hexagonal GaN, gallium self-interstitial next to a phosphorus substitutional on nitrogen, charge state +3, Cs symmetry by HSE06 at r2SCAN's lattice → mean separation of the defect's phosphorus atom from 4 neighbouring gallium atoms 2.265 angstrom